Calculated properties

At the r2SCAN+rVV10 level, substitutional Sb on the Te site (SbTe) in ordered CdS0.6Te0.4 [Cm] (1/6 substitution) (remark: doubtful: it includes the strain energy of another functional's geometry) shows a substitution energy of 1.66 eV. According to DFT-PBEsol, Pb2Ge5Se5Te2 [Imm2] has a volume of 25.1 Å³ per atom. At the hybrid DFT (HSE06) level, the (0001) surface plane of Ni2Se3 [R-3c] (film 13.0 angstroms in thickness) shows a work function of 5.18 eV. According to hybrid DFT (HSE06), VCr7 [I4/mmm] has a density of states within about 0.2 eV of the Fermi level of 0.418 states/eV per atom. According to DFT-PBEsol, PtCoNi6 [Pmm2] has a volume of 11.1 Å³ per atom. According to DFT-PBEsol, a neutral Zr vacancy (VZr) in Zr2N [P-3m1] (in the nitrogen-rich limit, using a cell of 27 atoms) has a formation energy of 1.80 eV. According to DFT (r2SCAN), a neutral In vacancy (site 1 of 2) in Co3Ni3In2 [Amm2] (32-atom cell, from the pure elements) has a formation energy of 2.28 eV. According to SevenNet-l3i5 (machine-learned potential), a neutral Sr interstitial (Sr_i) in SrCaTi2N4 [P4mm] (32-atom simulation cell, with respect to the elemental phases) has a formation energy of 2.82 eV.